Calculated properties

Formula	Space group	Case	Theory	Remark	Result
dissociative ionization of gas-phase PHCl by electron impact to give PCl⁺ + H + 2e⁻	-	-	CCSD(T)//ωB97X-D3(BJ)	not checked against measurements	thermochemical threshold at 0 K 12.20 eV
4H-SiC	P63mc	F on C's site next to a vacancy of Si, on the hexagonal site of Si and the quasi-cubic site of C, net spin 2 μB at charge +1 and 1 μB at charge 0, in a metastable form at charge 0	r2SCAN meta-GGA	this method missed its lab check	(1+/0) CTL above the VBM 1.39 eV; (1+/0) CTL below the CBM 1.22 eV
TiAl	P4/mmm	freestanding [001]-oriented nanowire, 0.95 nm in diameter,, indices of the four-atom cell, 18 atoms per repeat, as Al9Ti9	RPBE on rescaled r2SCAN geometries	not checked against measurements	formation energy per atom relative to the parent bulk crystal at 0 K 0.772 eV/atom; (E − E$_{bulk}$)/A at 0 K (A the nominal surface area) 1.79 J/m²
non-crystalline In–Ga–Zn oxide with [In]:[Ga]:[Zn] = 1:1:2	-	O atom (bonded to 4 Zn at 1.94 to 2.06 Å), quenched structure 5, no defects	HSE06 on r2SCAN geometries	such values missed their lab check; a learned potential made the glass	¹⁷O C_Q 2.94 MHz
amorphous Ga-Zn oxide (Ga:Zn = 2:1)	-	O atom (bonded to 3 Ga; 3.95 Å from the defect) at interstitial H (charge -1; as a hydroxyl; nearest metals Zn at 2.6 Å, Zn at 2.6 Å, Zn at 2.6 Å, Zn at 2.7 Å and Zn at 2.7 Å)	HSE06 on r2SCAN geometries	such values missed their lab check; a learned potential made the glass; metals trap two of the electrons, and in HSE06 such forms are almost never as stable as charge +1; includes a lasting rearrangement of the glass	¹⁷O C_Q 4.88 MHz
O vacancy with added 2 H near the interface of amorphous SiO$_2$ on amorphous InGaZnO$_4$ (model 2)	-	depth in a-SiO$_2$ = 5.7 Å, relative to interface 1	HSE06 hybrid DFT	one site in one model; the passivant doesn't stay bonded at the defect; includes a wider rearrangement of the stack; its depth differs with its charge; this method missed its lab check	thermodynamic transition level ε(+4/0) relative to the valence band maximum of amorphous InGaZnO$_4$ 1.64 eV
dissociative electron capture by gaseous AlF(NH$_2$)$_2$ to give Al(NH$_2$)$_2$ + F⁻	-	-	CCSD(T)//ωB97X-D3(BJ)	not checked against measurements	thermochemical threshold at 0 K 3.57 eV
H-terminated GaN(000-1) apart from the reaction site	-	reaction CH3* + H* → CH4(g) (recombinative desorption) at two neighbouring top atoms (N-CH3 and N-H), 0.75 ML H coverage, 1.05 nm² surface cell	r2SCAN+rVV10	the saddle covers only part of the step	zero-point correction to the activation barrier -0.31 eV
Ru at the bcc-Mo Σ17 (530)[001] symmetric tilt grain boundary	-	area per solute atom of 0.87 nm²	RPBE	the same calculation in r2SCAN missed its lab check	solute binding energy at the most stable site relative to a substitutional site in bulk Mo, negative if bound -1.02 eV
tetragonal (P42/nmc) HfO2 with Al on 18.8% of the cation sites and compensating vacancies on 4.69% of the O sites	-	stress-free, one quasi-random Hf26Al6O61 cell	DFT-LDA	not checked against measurements; the tetragonal cell is distorted, and is tetragonal only on average	mean optical dielectric constant 4.76
gas-phase dissociative electron attachment e⁻ + SnMeI2 → SnMeI + I⁻	-	-	B2GP-PLYP-D3(BJ)//ωB97X-D3(BJ)	not checked against measurements	thermochemical threshold at 0 K -1.47 eV
polar orthorhombic (Pca21) Hf0.25Zr0.75O2 with Ce on 6.25% of the cation sites	-	stress-free, one quasi-random Zr23Hf7Ce2O64 cell	r2SCAN meta-GGA	-	average clamped static dielectric constant 26.1; static dielectric constant for E ∥ a (long axis), clamped cell 22.2; strain-clamped static dielectric constant ε$_{bb}$ 28.0; static relative permittivity ε$_r$ along the polar c-axis at constant strain 28.0
reaction RuO4* → RuO3* + O* on Al-terminated RuAl(100) precovered with 16.7 O per nm²	-	A = 1.07 nm²	r2SCAN+rVV10//rev-vdW-DF2	the same calculation in rev-vdW-DF2 missed its lab check on clean surfaces' barriers; the layer has a lower arrangement that the search missed; the surface itself rearranges; may include the slab's own magnetism; the layer rearranges into a lower form than its reference; a reactant or product has no intact minimum; it binds differently on the clean surface	transition-state energy relative to that on the clean surface, both referenced to the gas phase 3.06 eV
bare W(110)	-	etch step SF6(g) → 3 F (each on 1 W) + SF3 (near the surface, with no covalent bond to it), where the SF3 is held as a cation (SF6 breaking its S-F bond), 1.13 nm² cell	r2SCAN+rVV10	-	r(F-S) at the TS, bond broken 1.67 Å; lower bound on ν‡, the imaginary frequency at the saddle point 319 cm^-1
gaseous IrO(OH)	-	name: hydroxooxoiridium	binary-encounter-Bethe (BEB) theory on Hartree-Fock orbitals with an ωB97M-V threshold	not checked against measurements; Hartree-Fock's electronic state may differ from DFT's	electron-impact total ionization cross section (TICS) at 70 eV 7.79 Å²; electron-impact total ionization cross section (TICS) at 100 eV 7.90 Å²; electron-impact total ionization cross section (TICS) at 200 eV 6.72 Å²; electron-impact total ionization cross section (TICS) at 500 eV 4.19 Å²; electron-impact total ionization cross section (TICS) at 1000 eV 2.60 Å²
Cu$_2$O(100) with 5.6 bridging OH/nm² (model of native copper oxide)	-	reaction HfCl4 → HfCl3* + Cl* at a full inhibitor layer of butylphosphonic acid (bound by BuPO3H2 + OH* → PC4H10O3* + H2O; 5.6 per nm²), supercell area 1.43 nm², p$_{gas}$ = 10 Pa	transition-state theory on rev-vdW-DF2//r2SCAN+rVV10	not checked against measurements; a surface atom is drawn up, over an unknown barrier; from a constrained structure, not a true saddle; the final products' energy is unknown; with estimated vibrations	log10 of the net rate per site in s⁻¹ at 150 °C, ignoring competing reactions -71.3; log10 of the net rate per site in s⁻¹ at 250 °C, ignoring competing reactions -57.7; log10 of the net rate per site in s⁻¹ at 350 °C, ignoring competing reactions -48.5
oxidative attack by H$_2$O$_2$ on the Si–H bond of Si(OH)$_2$F-H in water	-	explicit solvation by 3 extra H2O, etchant conc. 1 M, nonconcerted oxidation, alternate mechanism to the lowest found	ωB97M-V/SMD//B3LYP-D4	this method missed its lab check	free energy of activation ΔG$_{act}$ (25 °C, max. rise from reactants or any prior minimum) 106.2 kJ/mol
bond scission step SiIN(C(CH$_3$)(NCH$_3$))(CH$_3$)* → SiN(C(CH$_3$)(NCH$_3$))(CH$_3$)* + I* on the Si termination of CoSi$_2$(111)	-	-	rev-vdW-DF2	this method missed its lab check	forward activation barrier from the adsorbed reactant 0.70 eV
aniline adsorbed on bare Si0.5Ge0.5(100), with buckled dimers (p(2×2))	-	adsorbed without dissociation, 0.82/nm²	r2SCAN+rVV10	this method missed its lab check; one random arrangement of the alloy	adsorption energy, negative when adsorption is favourable -1.60 eV
V-doped 2H-WSe$_2$ (P63/mmc) with 3.12% of W sites substituted (5.0×10²⁰ cm⁻³)	-	bulk layered host at its undoped r2SCAN+rVV10 lattice constants, regularly spaced neutral dopants, without spin-orbit effects	TASK on r2SCAN+rVV10 geometries	the same calculation in HSE06 missed its lab check	computed ΔE$_g$ (undoped host, same hole density, jellium background) 0.003 eV
(100) silicon with a 2×1 dimer reconstruction and every dimer atom singly Cl-terminated	-	etch step (*Si)2SiCl2 + HF(g) → (*Si)SiCl2F + *SiH (HF breaking the Si-Si back bond; once the site has reacted with 1 Cl2), in-plane cell area of 1.18 nm²	transition-state theory on HSE06-D3(BJ)//r2SCAN+rVV10 with a CCSD(T) cluster correction	r2SCAN+rVV10 missed its lab check on barriers; includes the strain of a crowded layer	base-10 logarithm of the reaction rate in s⁻¹ per unoccupied site, starting from the gaseous reactant at 1 Torr and 25 °C -19.2; base-10 logarithm of the reaction rate in s⁻¹ per unoccupied site, starting from the gaseous reactant at 1 Torr and 250 °C -9.9; base-10 logarithm of the reaction rate in s⁻¹ per unoccupied site, starting from the gaseous reactant at 1 Torr and 600 °C -4.9; decadic logarithm of the barrier-crossing rate constant in s⁻¹ from the adsorbed state at 25 °C -12.0
indium gallium oxide (amorphous, 3 In per 1 Ga)	-	O atom (bonded to 4 In; 2.29 Å from the defect) at an O vacancy (charge +2; the missing O was bonded to 4 In and 1 Ga; nearest metals Ga at 2.2 Å, In at 2.2 Å, In at 2.4 Å, In at 2.5 Å and In at 2.6 Å)	HSE06 on r2SCAN geometries	such values missed their lab check; a learned potential made the glass; includes a lasting rearrangement of the glass	¹⁷O C_Q 0.68 MHz
amorphous HfO2 with 6.7 OH per nm²	-	3-hexyne adsorbed, 1.19 nm² cell	transition-state theory on r2SCAN+rVV10	not checked against measurements; one patch of a glass that a learned potential made	Arrhenius E$_a$ for molecular desorption at 250 °C 0.85 eV; log10 of the prefactor of molecular desorption in s⁻¹ at 250 °C 17.0; log10 of the rate coefficient for molecular desorption in s⁻¹ at 150 °C 6.9; log10 of the rate coefficient for molecular desorption in s⁻¹ at 250 °C 8.8; log10 of the rate coefficient for molecular desorption in s⁻¹ at 350 °C 10.1; log10 of the rate coefficient for molecular desorption in s⁻¹ at 450 °C 11.0
amorphous InGaZnO4 of low density (5.24 g/cm³)	-	In atom (bonded to 5 O; 3.75 Å from the defect) at an O vacancy (charge 0; the missing O was bonded to 2 Ga and 1 Zn; nearest metals Zn at 1.4 Å, Ga at 1.7 Å, Ga at 2.8 Å, Ga at 3.6 Å and In at 3.7 Å)	HSE06 on r2SCAN geometries	such values missed their lab check, which had only other elements; a learned potential made the glass	nuclear quadrupole interaction constant C_Q(¹¹⁵In) 233 MHz
gas-phase ion-pair formation e⁻ + GaH(OMe)2 → GaH(OMe)⁺ + OCH3⁻ + e⁻	-	-	B2GP-PLYP-D3(BJ)//ωB97X-D3(BJ)	not checked against measurements	thermochemical threshold at 0 K 9.43 eV
non-crystalline In–Ga–Zn oxide with [In]:[Ga]:[Zn] = 3:2:1	-	H atom (of a hydroxyl; nearest O at 0.970 and 1.96 Å; its O has Zn at 2.06 Å (which has 5 O), Ga at 2.11 Å (5 O), In at 2.49 Å (6 O)) at interstitial H (charge -1; as a hydroxyl; nearest metals Zn at 2.5 Å, Ga at 2.5 Å, In at 2.7 Å, In at 2.8 Å and Ga at 3.0 Å)	LAK on r2SCAN geometries	such values missed their lab check, which had only other elements; a learned potential made the glass; metals trap two of the electrons, and in HSE06 such forms are almost never as stable as charge +1	C_Q (e²qQ/h) of ²H 0.275 MHz; asymmetry η$_Q$ of the quadrupole coupling tensor 0.06
surface decomposition of CH$_2$CHCH$_2$* to CH$_2$CCH$_2$* + H* on the Al termination of θ-CuAl$_2$(001)	-	-	harmonic transition-state theory on rev-vdW-DF2	this method missed its lab check on barriers	base-10 logarithm of the forward reaction rate constant in s⁻¹ at 200 °C 0.3; base-10 logarithm of the forward reaction rate constant in s⁻¹ at 300 °C 2.6; base-10 logarithm of the forward reaction rate constant in s⁻¹ at 400 °C 4.2; log10(k$_{rev}$/s⁻¹) at 300 °C, per site at unit coverages 4.5
zinc-blende ZnS(110), with one H2S for each top Zn, a third of them split into SH and H	-	band of the S-H stretch of SH2 bonded to Zn (the 6th highest in wavenumber of 6 such; one mode per cell), 1.2 nm² cell	r2SCAN+rVV10	-	average bond length for the stretching mode 1.389 Å; bond-parallel Cartesian force constant k$_∥$ between the two bonded atoms 16.8 eV/Å²
H-decorated O vacancy near the interface of amorphous Al$_2$O$_3$ on amorphous InGaZnO$_4$	-	depth in a-Al$_2$O$_3$ = 5.1 Å, relative to interface 1	HISS	one site in one model; a nearby site is lower; a lower state of another sort isn't counted; a lower structure may be missing; the passivant doesn't stay bonded at the defect; not checked against measurements	passivation reaction energy referenced to H$_2$ molecules, with the Fermi level at mid-gap of amorphous InGaZnO$_4$ (negative = exothermic) -2.24 eV
SiO adsorbed on CoAl(110) exposing both Al and Co atoms	-	-	RPBE//rev-vdW-DF2	the same calculation in rev-vdW-DF2 missed its lab check	surface binding energy of the adsorbate, E$_b$ (negative if bound) -2.10 eV; formation energy relative to H$_2$O(g), SiH$_4$(g) and H$_2$(g) -0.74 eV
bilayer of MoSSe (S-Mo-Se from the bottom) in AbA CaC stacking	-	registry given bottom first, anions in caps	DFT-LDA	not checked against measurements	stacking energy relative to AbA BcB 10.91 meV per unit cell; interlayer gap Δz between the interfacial atomic planes 3.000 Å; out-of-plane potential difference (top minus bottom, in vacuum) 1389.5 mV; interlayer shear mode (SM) frequency for rigid layers 20.4 cm^-1; rigid-layer breathing mode frequency 32.9 cm^-1
H$_2$O$_2$-mediated Y–O bond scission in the Y$_2$O$_3$ model cluster YF$_2$(H$_2$O)-OY(OH)$_2$(H$_2$O) in water without cleavage of the etchant's O–O bond	-	3 extra explicit H2O, [etchant] = 1 M, incoming ligand coordinates to the metal first	r2SCAN-D4/SMD//B3LYP-D4	this method missed its lab check; the metal has fewer neighbors than in many solids, so may react far more easily than its film; the metal may hold too few waters; ωB97M-V's barriers on metals are below measured ones; forms with a further bridge, which can be much lower, were left out	free energy of activation ΔG$_{act}$ (25 °C, max. rise from reactants or any prior minimum) 34.1 kJ/mol; log10 of the Eyring rate constant per bond (s⁻¹) at 25 °C and 1 M etchant 6.8